DFT results

When triclinic La₃Fe [P1̄] is calculated with r2SCAN, the states at the Fermi level is 0.81 per eV per atom.
We ran r2SCAN on Ir2CoSi [Cmcm] and found that its states at the Fermi level is 0.52 per eV per atom.
We ran r2SCAN on orthorhombic La₅YAg₆ [Cmmm] and found that its states at the Fermi level is 0.77 per eV per atom.
When monoclinic Zr₆CP₂ [C2/m] is calculated with r2SCAN, the states at the Fermi level is 0.65 per eV per atom.
When orthorhombic Sc₃Ga₄ [Immm] is calculated with r2SCAN, the states at the Fermi level is 0.48 per eV per atom.
When tetragonal MgZrPd₂Bi₂ [I4̄2d] is calculated with r2SCAN, the states at the Fermi level is 0.010 per eV per atom.
We ran r2SCAN on NiRh2Zn [P4/mmm] and found that its states at the Fermi level is 0.65 per eV per atom.
We ran r2SCAN on bcc Na and found that its states at the Fermi level is 0.45 per eV per atom.
We ran r2SCAN on hexagonal Cu₃P and found that its states at the Fermi level is 0.075 per eV per atom.
We ran r2SCAN on monoclinic Ti₄Cr₂Ge₃C₃ [C2/c] and found that its states at the Fermi level is 0.69 per eV per atom.
We ran r2SCAN on monoclinic V₈Cr₂Mn [C2/m] and found that its states at the Fermi level is 1.05 per eV per atom.
When orthorhombic Pd₃GaSn₂ [Cmcm] is calculated with r2SCAN, the states at the Fermi level is 0.34 per eV per atom.
When tetragonal Mg₂Cu₅Zn [P4/mmm] is calculated with r2SCAN, the states at the Fermi level is 0.28 per eV per atom.
We ran r2SCAN on tetragonal Y₅SiSe₄ [I4/m] and found that its states at the Fermi level is 0.39 per eV per atom.
When orthorhombic BaAu₃ [Pmmm] is calculated with r2SCAN, the states at the Fermi level is 0.24 per eV per atom.
We ran r2SCAN on trigonal Nb₃VC₂P₂ [P3m1] and found that its states at the Fermi level is 0.36 per eV per atom.
When monoclinic La₆P₂NS₃ [C2/m] is calculated with r2SCAN+rVV10, the states at the Fermi level is 0.36 per eV per atom.
When orthorhombic La₂CuSi₃ [Fmmm] is calculated with r2SCAN, the states at the Fermi level is 0.31 per eV per atom.
When orthorhombic V₄RuIr₃ [Pmc2₁] is calculated with r2SCAN, the states at the Fermi level is 0.36 per eV per atom.
When BaSrAu2Ga2 [P-3m1] is calculated with r2SCAN, the states at the Fermi level is 0.81 per eV per atom.
We ran r2SCAN on BaTiSeS2 [C2221] and found that its states at the Fermi level is 0.012 per eV per atom.
When Co4PdPt4 [I4/mmm] is calculated with r2SCAN, the states at the Fermi level is 0.72 per eV per atom.
We ran r2SCAN on orthorhombic Ni₂CoTe₂ [Ibam] and found that its states at the Fermi level is 0.45 per eV per atom.
When monoclinic Ag₅Au₂Zn₅ [C2/m] is calculated with r2SCAN, the states at the Fermi level is 0.24 per eV per atom.
We ran r2SCAN on monoclinic Hf₂Zr₃Ni₂ [C2/m] and found that its states at the Fermi level is 0.96 per eV per atom.
We ran r2SCAN on orthorhombic FrHgF₅ [Imma] and found that its states at the Fermi level is 0.42 per eV per atom.
We ran r2SCAN on rhombohedral Zr₂C [R3̄m] and found that its states at the Fermi level is 0.53 per eV per atom.
We ran r2SCAN on tetragonal Ta₄Nb₅Mo [P4/mmm] and found that its states at the Fermi level is 1.22 per eV per atom.
When monoclinic Cu₂InSi [P2₁/m] is calculated with r2SCAN, the states at the Fermi level is 0.27 per eV per atom.
We ran r2SCAN+rVV10 on monoclinic Ca₂InBi₃ [C2/c] and found that its states at the Fermi level is 0.43 per eV per atom.
We ran r2SCAN on rhombohedral LaGdO₂ [R3̄m] and found that its states at the Fermi level is 0.27 per eV per atom.
When rhombohedral MnPd₄Al₃ [R3̄m] is calculated with r2SCAN, the states at the Fermi level is 0.32 per eV per atom.